Calculated properties

| formula | system | method | remark | energy difference ΔE (two hydroxyls minus intact molecule) [eV] |
|---|---|---|---|---|
| interstitial H2O (molecular or as 2 OH) in a-In-Ga-Zn-O with In:Ga:Zn = 3:1:2 | at a site beside a void where it rests at charge 0 as two hydroxyls, with O bonded to Zn at 2.05 Å, In at 2.23 Å, In at 2.36 Å, and O bonded to In at 2.07 Å, In at 2.15 Å | DD-PBE0 | a learned potential made the glass; not checked against measurements, and a related check on crystals missed; one site in one model | -0.35 |
| one added water molecule (whole or as two hydroxyls) in amorphous In-Ga oxide (In:Ga = 1:5) | at a site beside a void where it rests at charge 0 as two hydroxyls, with O bonded to Ga at 1.89 Å, In at 2.20 Å, Ga at 2.26 Å, and O bonded to Ga at 1.93 Å, Ga at 1.94 Å | DFT-r2SCAN | a learned potential made the glass; not checked against measurements, and a related check on crystals missed; one site in one model | -0.67 |
| interstitial H2O (molecular or as 2 OH) in amorphous InGaZnO4 quenched at 3 K/ps | at a site beside a void where it rests at charge 0 as two hydroxyls, with O bonded to Ga at 1.92 Å, Zn at 1.96 Å, and O bonded to Ga at 1.92 Å, Zn at 2.06 Å, In at 2.28 Å | HISS | a learned potential made the glass; not checked against measurements, and a related check on crystals missed; one site in one model | -1.17 |
| one added water molecule (whole or as two hydroxyls) in amorphous In-Ga oxide (In:Ga = 3:1) | at a site beside a void where it rests at charge 0 as two hydroxyls, with O bonded to In at 2.17 Å, In at 2.21 Å, In at 2.23 Å, and O bonded to Ga at 1.86 Å, Ga at 2.17 Å | HSE06 (relaxed in HSE06) | a learned potential made the glass; not checked against measurements, and a related check on crystals missed; one site in one model | -0.17 |
| one added water molecule (whole or as two hydroxyls) in amorphous In-Zn oxide (In:Zn = 5:1) | at a site beside a void where it rests at charge 0 as two hydroxyls, with O bonded to Zn at 2.00 Å, In at 2.27 Å, In at 2.28 Å, and O bonded to Zn at 2.10 Å, In at 2.20 Å, In at 2.22 Å | DFT-HSE06 | a learned potential made the glass; not checked against measurements, and a related check on crystals missed; one site in one model | -0.88 |
| interstitial H2O (molecular or as 2 OH) in a-In-Ga-Zn-O with In:Ga:Zn = 3:2:1 | at a site beside a void where it rests at charge 0 as two hydroxyls, with O bonded to Ga at 1.85 Å, In at 2.07 Å, and O bonded to Ga at 1.98 Å, In at 2.22 Å, In at 2.53 Å | DD-PBE0 | a learned potential made the glass; not checked against measurements, and a related check on crystals missed; one site in one model | -0.61 |
| interstitial H2O (molecular or as 2 OH) in a-In-Ga-Zn-O with In:Ga:Zn = 5:1:6 | at a site beside a void where it rests at charge 0 as two hydroxyls, with O bonded to Zn at 2.09 Å, In at 2.27 Å, In at 2.30 Å, and O bonded to Zn at 1.96 Å, Zn at 2.05 Å, Zn at 2.23 Å | DFT-HSE06 | a learned potential made the glass; not checked against measurements, and a related check on crystals missed; one site in one model; includes a lasting rearrangement of the glass | -0.22 |
| interstitial H2O (molecular or as 2 OH) in a-In-Ga-Zn-O with In:Ga:Zn = 1:1:4 | at a site beside a void where it rests at charge 0 as two hydroxyls, with O bonded to Zn at 2.06 Å, Zn at 2.14 Å, In at 2.20 Å, and O bonded to Zn at 2.06 Å, In at 2.20 Å | DFT-r2SCAN | a learned potential made the glass; not checked against measurements, and a related check on crystals missed; one site in one model | -1.87 |
| interstitial H2O (molecular or as 2 OH) in a-In-Ga-Zn-O with In:Ga:Zn = 4:1:1 | at a site beside a void where it rests at charge 0 as two hydroxyls, with O bonded to Ga at 2.04 Å, In at 2.34 Å, In at 2.38 Å, and O bonded to In at 2.21 Å, In at 2.24 Å, In at 2.28 Å | HISS | a learned potential made the glass; not checked against measurements, and a related check on crystals missed; one site in one model | -0.44 |
| one added water molecule (whole or as two hydroxyls) in amorphous In-Ga-Zn oxide (In:Ga:Zn = 3:1:1) | at a site beside a void where it rests at charge 0 as two hydroxyls, with O bonded to In at 2.20 Å, In at 2.21 Å, In at 2.42 Å, and O bonded to Ga at 1.88 Å, In at 2.16 Å | DFT-r2SCAN | a learned potential made the glass; not checked against measurements, and a related check on crystals missed; one site in one model | -0.86 |
| interstitial H2O (molecular or as 2 OH) in a-In-Ga-Zn-O with In:Ga:Zn = 1:2:1 | at a site beside a void where it rests at charge 0 as two hydroxyls, with O bonded to Zn at 2.02 Å, Ga at 2.05 Å, Ga at 2.05 Å, and O bonded to Zn at 2.03 Å, In at 2.12 Å | HSE06 (relaxed in HSE06) | a learned potential made the glass; not checked against measurements, and a related check on crystals missed; one site in one model | -0.49 |
| interstitial H2O (molecular or as 2 OH) in a-In-Ga-Zn-O with In:Ga:Zn = 2:3:1 | at a site beside a void where it rests at charge 0 as two hydroxyls, with O bonded to Ga at 2.03 Å, In at 2.29 Å, In at 2.57 Å, and O bonded to Zn at 2.08 Å, In at 2.16 Å, Ga at 2.28 Å | HSE06 (relaxed in HSE06) | a learned potential made the glass; not checked against measurements, and a related check on crystals missed; one site in one model | -0.46 |
| one added water molecule (whole or as two hydroxyls) in amorphous In-Zn oxide (In:Zn = 1:2) | mean over sites beside voids | HSE06 (relaxed in HSE06) | a learned potential made the glass; not checked against measurements, and a related check on crystals missed | -0.67 |
| one added water molecule (whole or as two hydroxyls) in amorphous Ga-Zn oxide (Ga:Zn = 1:2) | at a site beside a void where it rests at charge 0 as two hydroxyls, with O bonded to Ga at 1.92 Å, Zn at 2.13 Å, Zn at 2.16 Å, and O bonded to Ga at 1.86 Å, Zn at 2.16 Å | HSE06 (relaxed in HSE06) | a learned potential made the glass; not checked against measurements, and a related check on crystals missed; one site in one model | -0.14 |
| one added water molecule (whole or as two hydroxyls) in amorphous In-Ga oxide (In:Ga = 1:1) | at a site beside a void where it rests at charge 0 as two hydroxyls, with O bonded to Ga at 1.87 Å, In at 2.08 Å, and O bonded to Ga at 2.03 Å, In at 2.17 Å | DFT-HSE06 | a learned potential made the glass; not checked against measurements, and a related check on crystals missed; one site in one model | -0.31 |
| one added water molecule (whole or as two hydroxyls) in amorphous In-Zn oxide (In:Zn = 1:3) | at a site beside a void where it rests at charge 0 as two hydroxyls, with O bonded to Zn at 2.05 Å, Zn at 2.10 Å, In at 2.15 Å, and O bonded to Zn at 2.04 Å, Zn at 2.08 Å, Zn at 2.10 Å | HSE06 (relaxed in HSE06) | a learned potential made the glass; not checked against measurements, and a related check on crystals missed; one site in one model | -0.45 |